Q: What does PBE+D3(BJ) give for the copper mercury chloride CuHgCl4 (P-4m2)?
A: The ΔEf is -0.5 eV per atom.

Q: What does DFT (PBEsol) give for Au4 Sb4 Si1 Sn1 (Amm2)?
A: The ΔEf is 0.1 eV per atom.

Task: estimate the DFT (PBE) result for In2GaNSb2 (Imm2).
Answer: ΔEf 0.1 eV per atom

Task: estimate the optB88-vdW result for the lead zinc sulfide PbZnS2 (P3m1).
Answer: ΔEf -0.7 eV per atom

Task: estimate the MACE-MPA-0+D3(BJ) (machine-learned potential) result for beta-Sn3N4.
Answer: ΔEf 0.1 eV per atom

Task: estimate the MACE-MPA-0 (machine-learned potential) result for S1 Se2 Te1 Zn4 (Pmm2).
Answer: ΔEf -0.7 eV per atom

Q: What does DFT-LDA give for intermetallic TiNbCo4 (F-43m)?
A: The ΔEf is -0.3 eV per atom.

Task: estimate the SCAN result for intermetallic CdMgAuSn (F-43m).
Answer: ΔEf -0.1 eV per atom